| crystal | space group | case | method | remark | result |
|---|---|---|---|---|---|
| polar orthorhombic (Pca21) Hf0.5Zr0.5O2 with Ba on 3.12% of the cation sites and compensating vacancies on 1.56% of the O sites | - | (001) thin film under +2% biaxial strain, one quasirandom Zr16Hf15BaO63 supercell | r²SCAN | not checked against measurements | unit-cell dimension a 5.394 Å; unit-cell parameter b 5.156 Å; cell parameter c 5.053 Å |
| GaN (wurtzite), Sr content 25% and Hf content 25% of cation sites | - | fully relaxed Ga24Sr12Hf12N48 supercell, one special quasi-random structure | DFT-LDA | not checked against measurements | unit-cell dimension a 3.456 Å; cell parameter c 5.343 Å |
| nitrogen-doped polar orthorhombic HfO2 (space group Pca2_1), N on 3.12% of anion sites, compensating V_O on 1.56% of O sites | - | (111)-oriented film, -2% biaxial strain, Hf32O61N2 supercell | r2SCAN+rVV10 | not checked against measurements | unit-cell dimension a 5.190 Å; unit-cell parameter b 4.984 Å; cell parameter c 5.033 Å |
| polar orthorhombic (Pca21) HfO2 with B on 6.25% of the cation sites and compensating vacancies on 1.56% of the O sites | - | fully relaxed Hf30B2O63 supercell, one special quasi-random structure | DFT-LDA | not checked against measurements | unit-cell dimension a 5.167 Å; unit-cell parameter b 5.006 Å; cell parameter c 4.981 Å |
| AlN (wurtzite), Zn content 16.7% and Ge content 16.7% of cation sites | - | fully relaxed Al32Zn8Ge8N48 supercell, one special quasi-random structure | r²SCAN | not checked against measurements | unit-cell dimension a 3.134 Å; cell parameter c 5.066 Å |
| Pca2₁ ZrO2 with Sc on 12.5% and Ta on 12.5% of the cation sites | - | fully relaxed Zr24Sc4Ta4O64 supercell, one special quasi-random structure | r²SCAN | not checked against measurements | unit-cell dimension a 5.263 Å; unit-cell parameter b 5.038 Å; cell parameter c 5.071 Å |
| Ru (ruthenium) | Fm-3m, No. 225 | - | r²SCAN | - | length of lattice vector a 3.785 Å |
| polar orthorhombic ZrO2 with Si substituting for 6.25% of the cations | - | (111) thin film under 0% biaxial strain, one quasirandom Zr30Si2O64 supercell | r2SCAN+rVV10 | not checked against measurements | unit-cell dimension a 5.290 Å; unit-cell parameter b 5.052 Å; cell parameter c 5.056 Å |
| rutile TiO2 with 2 Al for Ti and 1 O vacancy in 8 formula units | - | lowest arrangement found, (100) film at -1% biaxial strain, space group P1, the ideal rutile cell's axes | DFT-LDA | not checked against measurements | length of lattice vector a 4.559 Å; b lattice parameter 4.459 Å; unit-cell edge length c 2.898 Å; V/f.u. 29.45 Å3; largest absolute difference between a cell angle and 90° 1.6 deg |
| ZB GaN containing 25% scandium (cation basis) | - | fully relaxed Ga36Sc12N48 supercell, one special quasi-random structure | r2SCAN+rVV10 | - | unit-cell dimension a 4.583 Å |
| ZnO, layered hexagonal, buckling suppressed by constraint, Mg dopant on 50% of cation sites | - | in-plane lattice fixed to that of wurtzite (0001) at -1% biaxial strain, one Zn24Mg24O48 special quasirandom structure | r2SCAN+rVV10 | not checked against measurements | unit-cell dimension a 3.215 Å; cell parameter c 4.650 Å |
| GaN (wurtzite), Zn content 8.33% and Ti content 8.33% of cation sites | - | (0001) thin film under 0% biaxial strain, one quasirandom Ga40Zn4Ti4N48 supercell | r²SCAN | not checked against measurements | unit-cell dimension a 3.203 Å; cell parameter c 5.185 Å |